Simulation summary

| formula | system | functional | remark | barrier height from the adsorbed reactant to the transition state [eV] |
|---|---|---|---|---|
| the reaction Mo(C6H6)(CO)3* → Mo(CO)3* + C6H6* on Mo(110) precovered with 9.1 NH per nm² | 1.75 nm² cell | r2SCAN+rVV10//rev-vdW-DF2 | the same calculation in rev-vdW-DF2 missed its lab check on clean surfaces' barriers; the layer rearranges into a lower form than its reference; counts from the reactant's rearranged layer; the top may be too high, as its layer is in a higher form than the reactant's; only an estimate, as no saddle converged | 2.30 |